First-principles data

Formula  Functional  Remark  Upper-bound log₁₀[k$_{∞}$(100 °C)/(cm³ molec⁻¹ s⁻¹)]  Upper-bound log₁₀[k$_{∞}$(200 °C)/(cm³ molec⁻¹ s⁻¹)]  Upper-bound log₁₀[k$_{∞}$(300 °C)/(cm³ molec⁻¹ s⁻¹)]  Upper-bound log₁₀[k$_{∞}$(400 °C)/(cm³ molec⁻¹ s⁻¹)]
gas-phase ligand exchange between WH$_{2}$F$_{4}$ and BH$_{3}$ to form WH$_{3}$F$_{3}$ and BH$_{2}$F  collision theory for hard spheres 5 Å across  not checked against measurements; no saddle was found, and the real rate may be far lower  -9.2  -9.2  -9.1  -9.1